* NbRh6Pt2 [C2/m]: DFT (r2SCAN) enthalpy of formation -0.28 eV per atom
* Ba2NiReO6 [Fm-3m]: r2SCAN+U ħω_p (intraband, unscreened) 1.19 eV, lowest plasmon energy 0.79 eV, transparency window width above the plasmon energy 2.39 eV, solar absorptivity of the opaque material 81 %, luminous transmittance T_lum for a 10 nm thin film 92 %, mean imaginary dielectric constant ε₂ due to interband transitions at wavelengths of 800 to 2500 nm 0.09
* La2Ir4GaSi3 [P-4m2]: DFT (r2SCAN) lanthanum electric field gradient (Vzz) 6.21 ×10²¹ V/m², (Vxx − Vyy)/Vzz at the La site 0.33, magnitude of the La quadrupole coupling constant 30.9 MHz, highest-frequency La NQR line 6.55 MHz, gallium electric field gradient (Vzz) -2.44 ×10²¹ V/m², (Vxx − Vyy)/Vzz at the Ga site 0.00
* CrUI6 [C2/m]: r2SCAN+U+rVV10 300 K effective density of valence-band states NV 5.1e+19 per cm³, energy separation to the next valence band of the same spin 0.35 eV, ΔE to VB top of opposite spin 0.99 eV